compound; symmetry; case; functional; remark; formation energy [eV]
Y4AsTe3; Cmmm; neutral N interstitial, 32-atom cell, from the pure elements; HSE06 hybrid DFT; doubtful: it includes the strain energy of another functional's geometry; -1.12
ordered In1.5Ga0.5NAs; Amm2; neutral In monovacancy (site 1 of 2), 32-atom cell, from the pure elements; HSE06 hybrid DFT; doubtful: it includes the strain energy of another functional's geometry; 3.43
Ga3Al3P4Sb2; Cm; neutral interstitial Ga, 36-atom cell, from the pure elements; r²SCAN+rVV10; doubtful: it includes the strain energy of another functional's geometry; 3.05
Ca5Ga2Al; Fmmm; neutral Ca monovacancy (8-fold site), 32-atom cell, from the pure elements; HSE06 hybrid DFT; doubtful: it includes the strain energy of another functional's geometry; 2.15
In8N7As; Pm; neutral In vacancy (site 8 of 8), 32-atom cell, from the pure elements; DFT (PBEsol); -; 0.85
PtCuAl6; Pmmm; neutral Cu monovacancy, 32-atom cell, from the pure elements; r2SCAN meta-GGA; -; 0.73
La3Cu4P4; Immm; neutral Cu monovacancy (4-fold site), 33-atom cell, from the pure elements; MACE-MPA-0 (machine-learned potential); doubtful: it relaxed to a cell whose proportions differ from the given one's by over 8%; 0.26
ordered Ba0.5Sr0.5AgSb; P-3m1; neutral Ag monovacancy, 24-atom cell, from the pure elements; HSE06 hybrid DFT; doubtful: it includes the strain energy of another functional's geometry; 0.89
Zr3W3Al2C4; P3m1; neutral Al monovacancy (next to 6 Al, 3 W and 3 Zr), 48-atom cell, from the pure elements; r²SCAN+rVV10; -; 3.40
Nb4InGaC2; P-6m2; neutral Nb interstitial, 32-atom cell, from the pure elements; HSE06 hybrid DFT; doubtful: it includes the strain energy of another functional's geometry; 1.84
Al6NP4As; Pm; neutral Al monovacancy (site 4 of 6), 48-atom cell, from the pure elements; DFT-LDA; doubtful: it includes the strain energy of another functional's geometry; 4.55
ordered Ba0.5Sr0.5ZnSn; P-3m1; neutral Sn monovacancy, 24-atom cell, from the pure elements; PET-OMAD-S (machine-learned potential); -; 2.25
ordered Mg0.4Cd0.6Se0.6Te0.4; Cm; neutral antisite Te on the Se sublattice (site 3 of 3), 30-atom cell, from the pure elements; vdW-DF-C09; doubtful: it includes the strain energy of another functional's geometry; 0.62
HfTi2C; Cmmm; neutral Hf monovacancy, 36-atom cell, from the pure elements; HSE06 hybrid DFT; doubtful: it includes the strain energy of another functional's geometry; 5.38
MgIn5Se8; I-4m2; neutral N interstitial, 28-atom cell, from the pure elements; PET-OMAD-S (machine-learned potential); -; 2.09
Sc12GaAl3; P4/mmm; neutral Sc interstitial, 32-atom cell, from the pure elements; optPBE-vdW; doubtful: it includes the strain energy of another functional's geometry; 3.29
V3W; Fm-3m; neutral W monovacancy, 32-atom cell, W-rich; r²SCAN+SOC; -; 3.36
La5Pb3S; P6_3/mcm; neutral interstitial S, 36-atom cell, from the pure elements; PET-OMAD-S (machine-learned potential); -; -2.45
Cd7S6Se; R3m; neutral S vacancy (site 4 of 6), 42-atom cell, from the pure elements; DFT-LDA; doubtful: it includes the strain energy of another functional's geometry; 3.59
InCu3Ga4O8; Pmm2; neutral Cu vacancy (site 1 of 3), 32-atom cell, from the pure elements; r2SCAN meta-GGA; -; 1.18
KLiMgO2; C2/m; neutral Mg monovacancy, 30-atom cell, from the pure elements; DFT (PBEsol); -; 7.18
Zr10Si7; P-31m; neutral C interstitial, 34-atom cell, Si-rich; HSE06 hybrid DFT; doubtful: it includes the strain energy of another functional's geometry; -0.80
Cd3Hg2ZnTe6; P1; neutral Te monovacancy (site 1 of 6), 36-atom cell, from the pure elements; optB88-vdW; doubtful: it includes the strain energy of another functional's geometry; 1.11
MgAg2TeSe4; Imma; neutral antisite Se on the Ag sublattice (site 1 of 2), 32-atom cell, from the pure elements; PET-OMAD-S (machine-learned potential); -; 0.12